monoclinic Ca6Mg5Al [C2/m], Zn dopant on a Mg site (Zn_Mg) (site 1 of 3), on 1 of 10 sublattice sites
functional: rev-vdW-DF2
remark: doubtful: it includes the strain energy of another functional's geometry
substitutional energy: -0.28 eV

tetragonal Y4RuNi3 [P4/mmm], neutral Ni vacancy (V_Ni) (site 1 of 2), 32-atom host supercell, chemical potentials taken from the elemental phases
functional: HSE06
remark: doubtful: it includes the strain energy of another functional's geometry
E_form: 0.93 eV

monoclinic CsBeBr3 [C2/m], Se dopant on a Br site (Se_Br) (5-fold site), on 1 of 24 sublattice sites
functional: PBEsol
substitutional energy: 2.65 eV

hexagonal Ti2CoAl3 [P63/mmc]
functional: PBEsol+DMFT
largest long-lived d-shell local moment in the paramagnetic state: 0.407 μ_B
highest instantaneous on-site magnetic moment of the d electrons: 1.667 μ_B